formula  functional  remark  calculated lower sheet's gap [eV]  calculated upper sheet's gap [eV]
2D heterostructure CdCl2/arsenene  HSE06 with r²SCAN's spin-orbit shift  -  2.12  5.39
SnS2 on SnSb2Te4  HSE06 with r²SCAN's spin-orbit shift  unreliable, as it has next to no gap  0.585  2.46